First-principles data

cubic VW (Pm-3m, #221) / r²SCAN / magnetic moment per atom 0.0 Bohr magnetons per atom